DFT results

When Sn3Ge5S8 (Cm) (38% unlike-species pairs, Cm ordering) is calculated with SOGGA (remark: doubtful: it includes the strain energy of another functional's geometry), the energy relative to the Cm ordering with 25% unlike pairs is 0.011 meV atom⁻¹.